DFT results

We ran HSE06 on the Li–Au complex (Li_{i}–Au_{Si}) in Si (charge +1, spin 3/2, about C3v symmetry, nucleus: Si with 3 Si at 2.35 to 2.38 Å, 1 Au at 2.47 Å and 1 Li at 2.77 Å, 2.47 Å from the atom with the most spin, mean of 3 alike) (remark: the ground state is unsure; the isotropic part lacks core polarization) and found that its isotropic ²⁹Si hyperfine parameter A_iso is -29.8 MHz and its ²⁹Si anisotropic HFCC A_aniso (A∥ = A_iso + 2A_aniso) is -10.5 MHz.
When an antiparallel bilayer of MgCl2 on PtSe2 in AbC AcB stacking (sites lettered from the bottom, anions in capitals, strained to a common lattice) is calculated with rev-vdW-DF2 (remark: not checked against measurements), the electrostatic potential of the top vacuum region relative to the bottom one is 206.2 mV, the interlayer shear mode of rigid layers is 17.1 cm⁻¹ and the layer-breathing mode (LBM) frequency for rigid layers is 32.7 cm⁻¹.
When V_O near the a-HfO2/a-SiO2 interface, model 2 (0.3 Å into the amorphous HfO2 from interface 1, total charge 0, reaction: the O vacancy + H2 → 2 H on its cations) is calculated with HSE06 + transition-state theory with a kT/h prefactor (remark: one path at one site in one model; the H2 is bound to the site; may include a change elsewhere in the stack; not checked against measurements), the base-10 logarithm of the reverse rate constant (s⁻¹) including zero-point energy at 125 °C is -4.2 and the base-10 logarithm of the reverse rate constant (s⁻¹) including zero-point energy at 400 °C is 3.0.
When Si on C's site in 3C-SiC (F-43m) (3C polytype, charge +1, spin 1/2, about Cs symmetry, nucleus: C with 4 Si at 1.85 to 1.90 Å, 3.18 Å from the atom with the most spin) is calculated with PBEsol on HSE06 geometries, the A_iso(¹³C) is 5.75 MHz, the ¹³C anisotropic hyperfine parameter b (A∥ = a + 2b) is 5.68 MHz and the Voronoi spin population of the atom is 0.052 electrons.
When a substitutional Sn impurity at the Hf site (Sn_{Hf}) in HfN (Fm-3m, #225) (chemical-potential range limited by precipitation of the pure elements or by vacancies forming spontaneously, without other compounds as competing phases) is calculated with r²SCAN (remark: not checked against measurements), the Sn impurity formation energy in the Hf-rich limit, referenced to bulk Sn is 6.19 eV and the Sn impurity formation energy in the N-rich limit, referenced to bulk Sn is 5.30 eV.
We ran optB88-vdW//rev-vdW-DF2 on SiH2I2 adsorbed on Si-terminated MnP-type RhSi(011) (axes b < a < c) precovered with 8.8 Cl per nm² (1.58 nm² cell) (remark: the same calculation in rev-vdW-DF2 missed its lab check on clean surfaces; an adsorbed state may be short-lived; it may split as it lands; it binds differently on the clean surface) and found that its adsorption energy difference from the bare surface (positive if weaker) is 0.30 eV.
When the etch step F2(g) → F (on a further Si and a further Ge) + F (on the site's own Ge), with the surface's Si-Ge parted (the first reaction of F2 near the Ge-Ge back bond of (*Ge)GeF3; once the site has reacted with 2 F2) on Si0.5Ge0.5(100)-2×1 capped with one F per dimer atom (lateral cell area of 1.22 nm²) is calculated with r²SCAN+rVV10 (remark: one random arrangement of the alloy; the saddle may be that of another motion), the ZPE correction to the activation energy from the adsorbed state is -0.01 eV and the ZPE(TS) − ZPE(separated reactants) is 0.01 eV.
When Cl at the Σ11 (113)[1-10] symmetric tilt grain boundary in bcc W (1.0 solute atoms per nm²) is calculated with PBEsol (remark: the same calculation in r2SCAN missed its lab check), the most negative segregation energy among the sites, from the most stable site in bulk W (negative = attractive) is -2.87 eV.
When the reactant complex (RC) of the protolysis SnCl2(g) + CH3CH2OH(g) → Sn(CH3CH2O)Cl(g) + HCl(g) (singlet spin state) is calculated with ωB97M-V//ωB97X-D3(BJ) (remark: not checked against measurements), the enthalpy minus the summed enthalpies of the isolated reactants, all at 298 K is -78.3 kJ/mol.
We ran ωB97M-V//ωB97X-D3(BJ) on gaseous Zr(OMe)3(SMe2) (name: (dimethyl sulfide)trimethoxozirconium) (remark: not checked against measurements) and found that its adiabatic electron affinity (anion is a weakly bound complex of fragments) is 0.17 eV.
We ran transition-state theory with Eckart tunneling on r²SCAN-D4//ωB97X-D3(BJ) on the gas-phase insertion SiH2Cl2 + SiHCl → SiH2ClSiHCl2 (remark: the same calculation in ωB97M-V missed its lab check on rates; overstated, as the saddle lies below the reactants; may be far slower at low pressure) and found that its log10 of the high-pressure-limit rate constant (cm³ molecule⁻¹ s⁻¹) at 100 °C is -11.3, its log10 of the high-pressure-limit rate constant (cm³ molecule⁻¹ s⁻¹) at 200 °C is -11.9, its log10 of the high-pressure-limit rate constant (cm³ molecule⁻¹ s⁻¹) at 300 °C is -12.3 and its log10 of the high-pressure-limit rate constant (cm³ molecule⁻¹ s⁻¹) at 400 °C is -12.6.
We ran HSE06 on Cu on Zn's site next to Mg on Zn's site in wurtzite ZnO (P63mc) (charge +1, spin 1, about C1 symmetry, nucleus: Cu with 4 O at 1.89 to 1.90 Å, part of the defect and with the most spin) (remark: transition-metal guests' couplings missed their lab check; much of the isotropic part may be the PAW potential's error; the orbital term is left out, and may be large) and found that its copper-63 hyperfine interaction along the principal axis of weakest coupling is -200 MHz, its intermediate-magnitude principal value of the ⁶³Cu hyperfine tensor is -302 MHz, its ⁶³Cu principal hyperfine coupling constant (largest in magnitude) is -348 MHz and its core-polarization contribution to the isotropic hyperfine coupling constant of ⁶³Cu is -150 MHz.
We ran r²SCAN+rVV10 on the reaction Si-O + CH3OH → Si-OCH3 + H-O of one molecule with one Si-O bond in organosilicate glass (SiCOH) with one methyl group to three Si (modelled as Si30C10O55H30) (at one 1.64 Å bond picked as typical, with the attacked Si bonded to 3 O and 1 C, and the leaving O to 2 Si at an angle of 132° to the bond) (remark: the glass is a bond-switching model) and found that its ZPE correction to the energy of the unreacted molecule next to the bond (relative to the free gas and bare glass) is 0.04 eV, its ZPE correction to the TS energy (relative to the gas-phase molecule and the empty glass) is -0.06 eV and its ZPE correction to ΔE_rxn (relative to the separated gas molecule and glass) is 0.05 eV.
When Hf0.5Zr0.5O2 in the polar orthorhombic Pca2_1 structure with Gd replacing 6.25% and Ge replacing 3.12% of the cations, charge-balanced by vacancies on 1.56% of the O sites (σ = 0, Zr15Hf14Gd2GeO63 SQS (one configuration), monodomain, direction 1 = longest axis, direction 3 = +P defined from the fluorite structure) is calculated with r²SCAN+rVV10 (remark: not checked against measurements), the piezoelectric tensor component e31 is -1.21 C m⁻², the piezoelectric tensor component e32 is -1.39 C m⁻², the piezoelectric tensor component e15 is 0.00 C m⁻² and the piezoelectric tensor component e24 is 0.74 C m⁻².
When Fe on Re's site at the I2 stacking fault on (0001) in Re (P63/mmc) is calculated with r²SCAN, the m_Fe at the fault-plane nearest site is 2.32 μ_B and the magnetic moment of the iron atom at a site remote from the fault plane is 2.29 μ_B.
We ran r²SCAN on r²SCAN+rVV10 geometries on the reaction Si-N + HCl → Si-Cl + H-N of one molecule with one Si-N bond in silicon-rich hydrogenated amorphous silicon nitride (SiN:H) with 13% H (modelled as Si52N56H16) (at one 1.73 Å bond picked as typical, with the attacked Si bonded to 1 H, 2 N and 1 Si, and the leaving N to 3 Si at angles of 108° and 127° to the bond) (remark: not checked against measurements; the glass is a bond-switching model) and found that its energy of the pre-reaction complex relative to the gas-phase molecule and the bare glass is -0.12 eV.